Calculated properties

Within r2SCAN+U, triclinic CoO₁₄S₂Te₂Y₂ [P1̄, triclinic] (300 K) is found to have a median speed (heat carriers along the best direction) of 2.0 km/s and a median lifetime (heat carriers along the best direction) of 6.4 ps.